Within r²SCAN+rVV10, C15H15NO5 [P-1, no. 2] is found to have a mean Bader basin volume V_Bader of C of 9.0 Å3, a mean Bader basin volume V_Bader of H of 6.1 Å3, a mean Bader basin volume V_Bader of O of 16.6 Å3 and a mean Bader basin volume V_Bader of N of 10.6 Å3.